With TASK on r²SCAN+rVV10 geometries, we obtain for HfS2 (P-3m1) with 2.08% Re substitution for Hf (3.1×10²⁰ cm⁻³) (bulk layered host at its undoped r2SCAN+rVV10 lattice constants, regularly spaced neutral dopants, without spin-orbit effects) (remark: not checked against measurements; one dopant per cell can't show mixed charge states) a number of free charge carriers in the host bands per impurity atom of 0.00.